Calculated properties

WC predicts that Sc6Ru5 (Immm) has a mean density of states in a window of roughly ±0.4 eV centred on EF of 0.738 states/eV per atom.